Computed values

* Sn3S4Se2, neutral point defect Se(Sn) (next to 5 S and 1 Se) in a sheet, 27-atom cell: HSE06@PBE electron affinity 4.73 eV
* MgZn2P2 in P-3m1, (11-20) surface, 5.9 Å film: HISS electron affinity 3.97 eV
* Co2P2O7 (cobalt(II) pyrophosphate) in C2/m, No. 12, (110) surface, 10.0 Å film: HSE06 electron affinity 3.31 eV
* CdI2 (cadmium(II) iodide), point defect Te(I) in a sheet, 1 in 24: HISS electron affinity 6.11 eV
* lithium ruthenium bromide (Li2RuBr6) in P-31m, No. 162, two-dimensional structure, 2 layers: r2SCAN+D3(BJ) electron affinity 6.31 eV
* manganese titanium selenide (Mn2TiSe4) in Cm, No. 8, (010) surface, 3.5 Å film: HSE06 electron affinity 4.20 eV
* HgZn4Te5 in I-4m2, (100) surface, 4.4 Å film: HSE06 electron affinity 3.08 eV
* Lu2Te3 (lutetium(III) telluride) in Fddd, No. 70, (001) surface, 12.6 Å film: WC electron affinity 3.81 eV
* lead tin selenide (PbSnSe2), neutral point defect Pb(Sn) in a sheet, 36-atom cell: LDA (remark: doubtful) electron affinity 5.25 eV
* (010) In5N2AsSb2 surface in Cm, No. 8, 4.0 Å film: r2SCAN electron affinity 3.57 eV
* (11-20) AlBAs2 surface in R3m, No. 160, 9.2 Å film: r2SCAN+D3(BJ) electron affinity 4.46 eV
* sodium thallium arsenide (Na2TlAs) in P21/m, No. 11, (010) surface, 9.1 Å film: optPBE-vdW electron affinity 3.16 eV